Calculated properties

PET-OMAD-S (machine-learned potential) predicts that the scandium palladium silicide ScPdSi (space group Pnma) has an average volume per atom of 16.1 Å^3/atom.
DFT-PBEsol gives the ruthenium palladium platinum oxide Ru2PdPtO8 (space group Immm) (remark: doubtful: the cell and its end members may not have kept one structure) an energy relative to the composition-weighted average of RuPdO4 and RuPtO4 in their Cmmm forms of -3.210 meV/atom.